Simulation summary

Calculations on CoFe (001) in No. 74 (15.9 Å film) with LDA yield a density of states within about 0.2 eV of the Fermi energy of 0.835 states/eV per atom, a DOS spin polarization near E_F of -58.90 % and a maximum local spin moment of 2.846 Bohr magnetons.
With HSE06@PBE, we obtain for MgZnO2 (11-20) in No. 156 (8.2 Å film) a conduction band minimum below the vacuum level of 3.4 eV.